Ta3AgSi (Cm, monoclinic)
functional: DFT (r2SCAN)
magnetization M: 0.00 Bohr magnetons per atom

Hf2FeAl3 (P63/mmc)
functional: DFT (r2SCAN)
magnetization M: 0.00 Bohr magnetons per atom

YZn11 (Pm-3m, cubic)
functional: DFT-PBEsol
magnetization M: 0.00 Bohr magnetons per atom

Li3FeN2 (Ibam)
functional: DFT (r2SCAN)
magnetization M: 0.00 Bohr magnetons per atom

Rb7TlGe7SiTe12 (R3, rhombohedral)
functional: r²SCAN+rVV10
magnetization M: 0.00 Bohr magnetons per atom

AgWOF5 (C2/c, monoclinic)
functional: DFT (r2SCAN)
magnetization M: 0.00 Bohr magnetons per atom

TiNbAs2 (P21/m)
functional: DFT (r2SCAN)
remark: the magnetic order is undecided
magnetization M: 0.00 Bohr magnetons per atom

1T-Li2NiO2
functional: r²SCAN+U
magnetization M: 0.00 Bohr magnetons per atom

ScMn2Si2 (I4/mmm, tetragonal)
functional: r²SCAN+rVV10
magnetization M: 0.00 Bohr magnetons per atom

Zr2BiS (R-3m, rhombohedral)
functional: DFT (r2SCAN)
magnetization M: 0.00 Bohr magnetons per atom

Ba3Ti3O6(BO3)2 (P-62m, hexagonal)
functional: r²SCAN+rVV10
magnetization M: 0.00 Bohr magnetons per atom

HfNbCu2 (P4mm, tetragonal)
functional: DFT (r2SCAN)
magnetization M: 0.00 Bohr magnetons per atom

Cs4TeS (I-4m2, tetragonal)
functional: r²SCAN+rVV10
magnetization M: 0.00 Bohr magnetons per atom

Fe2Ni2Ir (P21/m, monoclinic)
functional: DFT (r2SCAN)
remark: the magnetic order is undecided
magnetization M: 1.71 Bohr magnetons per atom

CaPd4Ga3 (P63/mmc)
functional: DFT (r2SCAN)
magnetization M: 0.00 Bohr magnetons per atom

Ba3Ni3As4 (Fmmm, orthorhombic)
functional: DFT (r2SCAN)
magnetization M: 0.00 Bohr magnetons per atom

Nb4Ga2C (Fd-3m)
functional: DFT (r2SCAN)
magnetization M: 0.00 Bohr magnetons per atom

Cr2Ga (P-3m1, trigonal)
functional: r²SCAN+rVV10
magnetization M: 0.00 Bohr magnetons per atom

berdesinskiite (TiV2O5)
functional: r²SCAN+U
remark: the magnetic order is undecided
magnetization M: 0.50 Bohr magnetons per atom

Sr7LaSc2V6O24 (C2/m)
functional: DFT (r2SCAN)
remark: the magnetic order is undecided
magnetization M: 0.12 Bohr magnetons per atom

Sr2Ge2Si (I4122)
functional: DFT (r2SCAN)
magnetization M: 0.00 Bohr magnetons per atom

CdInMoO4 (Imma)
functional: r²SCAN+U
magnetization M: 0.00 Bohr magnetons per atom

Bi2Sb3P3 (P1, triclinic)
functional: r²SCAN+rVV10
magnetization M: 0.00 Bohr magnetons per atom

ScTiTa2B8 (Pmmm, orthorhombic)
functional: DFT (r2SCAN)
magnetization M: 0.00 Bohr magnetons per atom

Pt2GaSe5F (Pmm2, orthorhombic)
functional: r²SCAN+rVV10
magnetization M: 0.00 Bohr magnetons per atom

Mg11Mn7Fe2GaRhSnGe7O40 (R3m, rhombohedral)
functional: r²SCAN+U
remark: the magnetic order is undecided
magnetization M: 0.21 Bohr magnetons per atom

Pd2O(SO4) (P-1, triclinic)
functional: r²SCAN+rVV10
magnetization M: 0.00 Bohr magnetons per atom

Zr2Sn4Ta2O13 (P1)
functional: DFT (r2SCAN)
magnetization M: 0.00 Bohr magnetons per atom

Ni3GeS5 (R-3m, rhombohedral)
functional: r²SCAN+rVV10
remark: the magnetic order is undecided
magnetization M: 0.11 Bohr magnetons per atom

Na2Cd3Se2S4 (C2, monoclinic)
functional: r²SCAN+rVV10
magnetization M: 0.00 Bohr magnetons per atom

CuTiTeO5 (Pmma, orthorhombic)
functional: r²SCAN+rVV10
magnetization M: 0.00 Bohr magnetons per atom

Nb3Mn3GeSiB (P-6, hexagonal)
functional: DFT-PBEsol
magnetization M: 0.02 Bohr magnetons per atom